Simulation summary

AgHSe in No. 39, +3% biaxial strain in the (100) plane, other dimensions held | r²SCAN+D3(BJ) | strain energy per atom: 3.828 meV per atom | average in-plane normal stress (+ tensile, − compressive): 0.923 GPa
W3V2C2N3 in No. 187 | MACE-MPA-0 (machine-learned potential) | bulk modulus B0: 393 GPa
W3MoO8 in No. 221 | HISS | conduction-band effective mass: 0.89 m0
InPdSc in No. 63 | HSE12 | calculated bandgap energy: 0.0 eV